Computed values

- NbAs in Pnma, #62: DFT (r2SCAN) absorption of a small sphere in water (400 to 700 nm) 12 μm²/μm³, absorption of a small sphere in water (700 to 1350 nm) 4.8 μm²/μm³
- IrLaAs2 in Cmcm, #63: DFT (r2SCAN) absorption of a small sphere in water (400 to 700 nm) 15 μm²/μm³, absorption of a small sphere in water (700 to 1350 nm) 7.2 μm²/μm³